Computed values

formula  system  method  remark  initial-state ΔBE(O 1s) vs. the O mean in the defect-free film [eV]  O 1s BE shift (initial state only, same atom, defective minus pristine) [eV]
amorphous InGaZnO4 (cooled at 3 K/ps)  O atom (bonded to 2 In and 2 Ga; to 2 In and 1 Ga without the defect; 3.45 Å from the defect) at an O vacancy (charge +2; the missing O was bonded to 2 Ga and 1 Zn; nearest metals Ga at 1.9 Å, Ga at 2.0 Å, Zn at 2.7 Å, Zn at 2.8 Å and Zn at 3.2 Å)  r2SCAN meta-GGA  not checked against measurements; a learned potential made the glass; without the cell's charged background, about 0.2 eV higher per unit of positive charge; with the core hole its sign may differ  0.50  0.43